Crystal & Case & Theory & Remark & Electron affinity χ [eV] \\
\hline
PbBi2Te4 & ultrathin sheet & hybrid DFT (HSE06) & - & 4.40 \\
SnO & sheet & DFT-PBEsol & - & 2.48 \\
InSbSTe2 & ultrathin sheet & PBE+SOC & doubtful & 5.31 \\
SnGeO2 & ultrathin sheet, uniaxially strained by +2.4% along a shortest lattice vector, transverse dimensions unchanged & DFT-PBE & - & 2.51 \\
ZrS2 & sheet, on the lattice of SnS2 & HSE06@PBE & - & 4.81 \\
WMoS4 & ultrathin sheet, under an in-plane biaxial strain of +1.5% & hybrid DFT (HSE06) & - & 4.16 \\
HfO2 & sheet & hybrid DFT (HSE06) & - & 2.51 \\
HfZrSeS3O2 & sheet, -2% biaxial strain in its plane & DFT-PBEsol & doubtful & 4.48 \\
Hf2TiSnS8 & ultrathin sheet, +1.5% in-plane uniaxial strain perpendicular to the shortest lattice vector, other dimensions fixed & DFT-PBEsol & - & 5.75 \\
HfZrSe4 & ultrathin sheet & DFT (r2SCAN) & - & 5.09 \\
GeBiSbS4 & sheet, +2% biaxial strain in its plane & DFT (LDA) & doubtful & 5.33 \\
GeBiSbTe4 & ultrathin sheet & DFT-PBEsol & - & 4.31 \\
H2FeO2 & sheet, -0.5% biaxial strain in its plane & r2SCAN+rVV10 & - & 1.14 \\
AlSe & ultrathin sheet & DFT (r2SCAN) & - & 3.75 \\
Sn2S3Se & sheet & PBE0@PBE & doubtful & 4.58 \\
Sb2S3 & ultrathin sheet, under an in-plane biaxial strain of +2.25% & DFT (r2SCAN) & - & 4.25 \\
In8Te4Se3S & ultrathin sheet, under an in-plane biaxial strain of +3% & DFT-PBEsol & doubtful & 4.47 \\
Cd3Pb2SiCl18 & ultrathin sheet, in the unit cell of Zn3Pb2SiCl18 & PBEsol+D3(BJ) & - & 6.14 \\
As2SeS2 & ultrathin sheet & hybrid DFT (HSE06) & - & 3.42 \\
GeCrTe3 & ultrathin sheet & DFT (LDA) & - & 4.94 \\
Sb4Se3Te3 & ultrathin sheet, under an in-plane biaxial strain of +1.5% & DFT-PBE & - & 5.00 \\
W2Se3Te & ultrathin sheet, +2.25% in-plane uniaxial strain perpendicular to the shortest lattice vector & DFT-PBE & doubtful & 3.91 \\
WTe2 & sheet & HSE06@PBE & - & 3.09 \\
WS2 & sheet, +4.5% uniaxial strain along a shortest lattice vector, other dimensions held & WC & - & 4.24 \\